Calculated properties

Ca2SeF2 (I4/mmm) by r2SCAN+D3(BJ) -> static k value 13.3
K2CaMgAs2 (P-4m2) by GGA-PBEsol (remark: doubtful) -> static k value 12.8
CaTa2O6 (C2/m) by GGA-PBEsol -> static k value 13.5 [measured: CaTa2O6 (phase not stated): static permittivity = 21.2 (ceramic, sintered at 1600 C)]
MgBe2ZnSe2S2 (P2) by PBEsol+U -> static k value 8.3
KInCl3 (R3), +1% biaxial strain parallel to (0001), zero out-of-plane strain by r2SCAN meta-GGA -> static k value 10.2
CsBe4P3 (P4/mmm), uniaxial [100] strain of +1% by GGA-PBEsol (remark: doubtful) -> static k value 15.8
Rb2LaYO4 (P2/m) by DFT-LDA -> static k value 16.9
KHI2 (R-3m) by r2SCAN meta-GGA -> static k value 10.1
Ca2RuH6 (Fm-3m) by r2SCAN+D3(BJ) -> static k value 10.5
MgCd2ZnS4 (R3m) by r2SCAN+D4 -> static k value 8.2
In2Al3PAs4 (I-4m2), at 8 GPa by GGA-PBEsol (remark: doubtful) -> static k value 12.2
CsInBr3 (Imm2), -4.5% biaxial strain parallel to (001), zero out-of-plane strain by GGA-PBEsol -> static k value 5.3
LaSeO3F (P-1), uniaxial [001] strain of -3% by GGA-PBEsol -> static k value 9.1
BaCaSeS (P1) by GGA-PBEsol -> static k value 13.6
BeMg3TeS3 (Cm) by GGA-PBEsol -> static k value 8.6
LaGaCO (R-3m) by GGA-PBEsol (remark: doubtful) -> static k value 23.0
Ba5SrB2P2O6 (P-6m2) by r2SCAN+D3(BJ) -> static k value 13.7
Rb2CaCl2I2 (I4/mmm), at 6 GPa by r2SCAN+D4 -> static k value 5.4
KIrTe2 (P-3m1) by r2SCAN+D3(BJ)-ATM -> static k value 11.8
indium vanadate-III, uniaxial [100] strain of -0.8% by GGA-PBEsol -> static k value 9.3
Ba2HgO2Cl2 (C2/m) by r2SCAN+D3(BJ)-ATM -> static k value 9.8
NaBaAgSnTe3S (P1) by r2SCAN meta-GGA (remark: doubtful) -> static k value 13.3
SrAg2S2 (P-3m1) by GGA-PBEsol (remark: doubtful) -> static k value 14.9
LiVF6 (C2/m), uniaxial [001] strain of +2.4% by r2SCAN+D3(BJ) -> static k value 7.2
chalcopyrite lithium indium diselenide by GGA-PBEsol -> static k value 9.0 [measured: LiInSe2 (orthorhombic, Pna21): static permittivity = 8.5]
ordered Mg0.75Cd0.25O (Imm2) by GGA-PBEsol -> static k value 9.7
BeAg2TiS4 (I-42m) by r2SCAN+D3(BJ) -> static k value 11.1
In2GaAl2N5 (R3m), uniaxial [1-100] strain of +2% by GGA-PBEsol (remark: doubtful) -> static k value 11.3
NaAuC2 (P-6m2) by GGA-PBEsol -> static k value 6.5
FrRbTiCl6 (F-43m), on the lattice of FrCsTiCl6 by r2SCAN meta-GGA -> static k value 7.9
Cs2SiP2 (Ibam) by GGA-PBEsol -> static k value 10.5
Cs2SnClBr5 (I4mm) by GGA-PBEsol -> static k value 7.1